Calculated properties

| compound | symmetry | system | functional | remark | result |
|---|---|---|---|---|---|
| mitrofanovite Pt3Te4 | - | biaxially strained by -0.8% in the (0001) plane | PBE+D3(BJ) | - | relative change in the (0001) interplanar spacing 0.974 % |
| PbCrO3 | Pm-3m | - | GGA-PBEsol | not the ground state | net magnetic moment μ 0.4 μB per atom |
| HfSn2SiO8 | Cmm2 | -0.75% axial strain in the [010] direction | r²SCAN+rVV10 | - | directional harmonic mean hole mass ⟨1/m_h*⟩⁻¹ 1.656 m₀ |
| GeSi3O8 | C2 | - | GGA-PBE | - | enthalpy of formation -2.4 eV atom⁻¹ |